Calculations on InGa₃Sb₄Se₄Te₈ [No. 6] with PET-OMAD-S (machine-learned potential) (remark: doubtful: it includes the strain energy of another functional's geometry) yield an enthalpy of mixing ΔH_mix from the R3m end members InSbSeTe₂ and GaSbSeTe₂ of 13.75 meV atom⁻¹.